GaNiMo4S8 [F-43m, cubic] was studied in GGA-PBEsol, where its cell volume per atom equals 16.9 Å3/atom.
Within GGA-PBEsol, CdPb3SSe3 [P4mm, tetragonal] ((001) biaxial strain, ε = +1%) is found to have a cell volume per atom of 26.7 Å3/atom.